First-principles data

Pt2 Se6 Ti1 [P-3m1], pressure: 4 GPa by rev-vdW-DF2 -> atomic volume 20.2 Å^3/atom
Ag1 Cu2 In1 S4 [I-42m] by DFT-LDA -> theoretical electronic band gap 0.00 eV